First-principles data

r²SCAN run on YMn3O5 (space group P3m1) finished: density = 4.81 g/cm³, energy above competing phases = 30 meV/atom, cohesive energy = 5.62 eV/atom
r²SCAN+rVV10 run on PdScAlTe5 (space group C2/m), no spin finished: density = 5.86 g/cm³, cohesive energy = 3.79 eV/atom, states at Fermi level = 0.108 per eV per atom
r²SCAN run on MgNb2N4 (space group Fd-3m) finished: density = 5.19 g/cm³, energy above competing phases = 82 meV/atom, cohesive energy = 5.92 eV/atom
r²SCAN run on Hf2Ga2N (space group P-1) finished: density = 10.79 g/cm³, energy above competing phases = 97 meV/atom, cohesive energy = 5.61 eV/atom, states at Fermi level = 0.25 per eV per atom
r²SCAN run on Y10TiB16O3 (space group P-3m1) finished: density = 5.32 g/cm³, energy above competing phases = 20 meV/atom, states at Fermi level = 0.31 per eV per atom
r²SCAN run on PtHfIrO6 (space group Pmn21) finished: density = 10.77 g/cm³, energy above competing phases = 36 meV/atom, cohesive energy = 5.78 eV/atom, states at Fermi level = 0.11 per eV per atom
r²SCAN run on Ba4TaV3O12 (space group Immm) finished: density = 6.97 g/cm³, energy above competing phases = 33 meV/atom, cohesive energy = 6.29 eV/atom
r²SCAN run on V11Mn8Al5 (space group C2/m) finished: density = 5.74 g/cm³, states at Fermi level = 0.57 per eV per atom
r²SCAN+rVV10 run on Mg3NTe2 (space group I4/mmm) finished: density = 4.55 g/cm³, energy above competing phases = 324 meV/atom, cohesive energy = 3.17 eV/atom, states at Fermi level = 0.05 per eV per atom
r²SCAN+rVV10 run on HfMoO5 (space group P21/c) finished: density = 6.21 g/cm³, energy above competing phases = 22 meV/atom, cohesive energy = 6.68 eV/atom
r²SCAN+rVV10 run on calcium carbide-II (space group C2/c) finished: density = 2.24 g/cm³, energy above competing phases = 103 meV/atom, cohesive energy = 6.02 eV/atom; vs observed: density = 2.17 g/cm³ (II, X-ray density)
r²SCAN run on Cu3InO6 (space group P2/m) finished: density = 5.65 g/cm³, energy above competing phases = 119 meV/atom, cohesive energy = 3.93 eV/atom
r²SCAN run on YCo3Ti2N4 (space group P21/m) finished: density = 6.58 g/cm³, energy above competing phases = 75 meV/atom, cohesive energy = 5.81 eV/atom, states at Fermi level = 0.34 per eV per atom
r²SCAN run on CaSc2Si2 (space group P42/mnm) finished: density = 2.87 g/cm³, energy above competing phases = 133 meV/atom, cohesive energy = 4.51 eV/atom, states at Fermi level = 0.30 per eV per atom
r²SCAN+U run on In3WO6 (space group P-1) finished: density = 8.20 g/cm³, energy above competing phases = 107 meV/atom
r²SCAN run on MoFe2B4 (space group Immm) finished: density = 7.11 g/cm³, energy above competing phases = 30 meV/atom, cohesive energy = 5.99 eV/atom, states at Fermi level = 0.31 per eV per atom